Formula & Symmetry & System & Theory & Result \\
\hline
1T-tantalum diselenide & - & - & r2SCAN+D3(BJ) & lowest zone-centre optic mode frequency (negative when imaginary) 154.4 cm-1 \\
HgZn5Se6 & P3m1 & - & PET-MAD-S 1.6+D3(BJ) (machine-learned potential) & lowest zone-centre optic mode frequency (negative when imaginary) 19.40 cm-1 \\
Li4Zr2Se3S3 & Cm & - & r²SCAN & lowest zone-centre optic mode frequency (negative when imaginary) 51.89 cm-1; mean clamped-ion dielectric constant 5.648; static refractive index n(0) averaged over directions 2.377 \\
Ru₂Al₂Ge & P3̄m1 & - & r²SCAN & lowest zone-centre optic mode frequency (negative when imaginary) 98.41 cm-1 \\
TiNbAl₄ & F4̄3m & - & PBEsol & lowest zone-centre optic mode frequency (negative when imaginary) 109.5 cm-1 \\
AuCu4Sn & F-43m & - & PBEsol & lowest zone-centre optic mode frequency (negative when imaginary) 48.64 cm-1 \\
CdHg₃Te₄ & Amm2 & - & PBEsol+D3 & lowest zone-centre optic mode frequency (negative when imaginary) 16.26 cm-1 \\
RbN₃ (rubidium azide) & R3̄m & - & r²SCAN & lowest zone-centre optic mode frequency (negative when imaginary) 121.0 cm-1 \\
In₂GaAlO₆ & P6̄m2 & +0.8% biaxial strain in the (0001) plane & r²SCAN & lowest zone-centre optic mode frequency (negative when imaginary) 91.82 cm-1; orientation-averaged phonon thermal conductivity at 300 K 20.75 W/m·K; lattice thermal conductivity κ⊥ (normal to c) at 300 K 21.79 W/m·K; κph ∥ c at 300 K 18.69 W/m·K; average κL at 300 K (isotopically pure) 20.82 W/m·K \\
rocksalt strontium oxide & - & +3.6% shear strain between [001] and [110] & rigid-ion Morse (force field) & lowest zone-centre optic mode frequency (negative when imaginary) 291.8 cm-1 \\
NiAlP & F4̄3m & - & SOGGA11 & lowest zone-centre optic mode frequency (negative when imaginary) 217.6 cm-1 \\
ZrTa₂Nb₂ & C2/m & - & HSE06 & lowest zone-centre optic mode frequency (negative when imaginary) 37.48 cm-1 \\
Be₅STe₄ & R3m & -1% biaxial strain in the (10-10) plane & r²SCAN & lowest zone-centre optic mode frequency (negative when imaginary) 50.30 cm-1 \\
Co₂RhNi₃Cd₆ & Immm & on the lattice of Co2RhNi3Zn6 & r²SCAN & lowest zone-centre optic mode frequency (negative when imaginary) 66.77 cm-1 \\
Ra₂MgCaSe₄ & P2/m & - & PET-MAD-S 1.6+D3(BJ) (machine-learned potential) & lowest zone-centre optic mode frequency (negative when imaginary) 46.55 cm-1 \\
GeTe₂ (germanium ditelluride) & P3̄m1 & on the lattice of PtTe2 & HSE06 & lowest zone-centre optic mode frequency (negative when imaginary) 123.3 cm-1 \\
TeCl₃ & Cm & - & HSE06+D3 & lowest zone-centre optic mode frequency (negative when imaginary) 26.17 cm-1 \\
CuAuIn₂ & P4/mmm & at 10 GPa & PBEsol & lowest zone-centre optic mode frequency (negative when imaginary) 79.39 cm-1 \\
NaBaLaBr6 & P3 & - & HSE06 & lowest zone-centre optic mode frequency (negative when imaginary) 54.18 cm-1 \\
Cs₂CaCl₂I₂ & I4/mmm & +3% uniaxial strain along [100] & PBEsol & lowest zone-centre optic mode frequency (negative when imaginary) 28.24 cm-1; mean clamped-ion dielectric constant 3.085; static refractive index n(0) averaged over directions 1.756 \\
ZnCdO₂ & P4/mmm & +3.6% uniaxial strain along [001] & MACE-MPA-0 (machine-learned potential) & lowest zone-centre optic mode frequency (negative when imaginary) -173.6 cm-1 \\
beta-magnesium silicide & - & +1% uniaxial strain along [111] & PBEsol & lowest zone-centre optic mode frequency (negative when imaginary) 254.5 cm-1 \\
HfPdZn₂ & F4̄3m & - & HSE06 & lowest zone-centre optic mode frequency (negative when imaginary) 121.3 cm-1 \\
Mg2Pd3Sb & P-3m1 & - & HSE06 & lowest zone-centre optic mode frequency (negative when imaginary) 67.34 cm-1 \\